According to HSE06, wurtzite Al₀.₆₇Sc₀.₃₃N with Zn on 18.8% of the cation sites and compensating vacancies on 6.25% of the N sites (zero stress, one Al₂₃Sc₁₆Zn₉N₄₅ special quasirandom structure (SQS), single-domain) (remark: not checked against measurements) has a stress-form piezoelectric constant (e33) of 2.33 C/m², a stress-form piezoelectric constant (e31) of -0.50 C/m², a stress-form piezoelectric constant (e15) of -0.16 C/m² and an effective thin-film piezoelectric coefficient e31,f of -2.14 C/m².
According to HSE06, wurtzite AlN with Si on 2.08% of the cation sites and C on 2.08% of the anion sites (zero stress, one Al₄₇SiCN₄₇ special quasirandom structure (SQS), single-domain) (remark: not checked against measurements) has a stress-form piezoelectric constant (e33) of 1.53 C/m², a stress-form piezoelectric constant (e31) of -0.60 C/m², a stress-form piezoelectric constant (e15) of -0.32 C/m² and an effective thin-film piezoelectric coefficient e31,f of -1.04 C/m².